DFT results

formula & space group & functional & calculated band gap [eV] & lab value \\
\hline
C20H12Cl2N2Pd & P-1 & HSE06 & 2.72 & - \\
Tl₃NpSb₃Se₈ & R3̄m, No. 166 & HSE06 & 0.52 & - \\
calcium gallium sulfide CaGa₄S₇ & Pmn2₁, No. 31 & r2SCAN & 3.18 & - \\
ZnAu₂(SO₄)₄ & Fdd2, No. 43 & HSE06 & 3.59 & - \\
Cs2YGaI6 & Fm-3m & r2SCAN+rVV10 & 2.77 & - \\
C₄H₁₂ClP & P6₃mc, No. 186 & HSE06 & 6.22 & - \\
RhOF & P2₁, No. 4 & HSE06 & 1.53 & - \\
barium rhodium tantalum oxide BaRhTaO₆ & P312, No. 149 & HSE06 & 1.36 & - \\
HfTi & Cmcm & r2SCAN & 0.00 & - \\
AgCuS2 & Pmmm & HSE06 & 0.00 & - \\
stannite Cu₂CdSnS₄ & I4̄2m, No. 121 & HSE06 & 1.07 & band gap 1.39 eV (tetragonal) \\
cesium lithium tin chloride CsLiSnCl₆ & P312, No. 149 & HSE06 & 4.47 & - \\
radium vanadium selenide RaVSe₃ & Cmc2₁, No. 36 & HSE06 & 0.34 & - \\
C₈H₁₂Cl₂O₄ & P2₁/c, No. 14 & r2SCAN+rVV10 & 5.65 & - \\
La₂IBr₅ & Pm, No. 6 & r2SCAN+rVV10 & 3.26 & - \\
C11H12ClNO4S & P-1 & HSE06 & 3.72 & - \\